Calculations on orthorhombic In2TeS [Fmmm, orthorhombic] with SCAN (remark: doubtful: it includes the strain energy of another functional's geometry) yield a ΔE_f of -0.40 eV atom⁻¹.
With r2SCAN, we obtain for monoclinic Ta5NbN3 [Cm, monoclinic] (under biaxial strain of +2% in the (001) plane) a unit-cell parameter a of 5.393 Å, a b lattice parameter of 9.359 Å, a lattice parameter c of 4.862 Å, a theoretical density of 14.07 g/cm³, a nearest-neighbor distance averaged over all atoms of 2.164 Å and a shortest N–neighbor distance in the first coordination shell of 2.157 Å.
Calculations on orthorhombic Ta2NbC3 [Amm2, orthorhombic] with PBE yield a calculated band gap of 0.00 eV.
With r2SCAN, we obtain for a sheet of Sb2Te3 (-2% biaxial strain in its plane) a minimum optical phonon frequency ω_min at the Γ point (imaginary modes negative) of 45.79 cm⁻¹.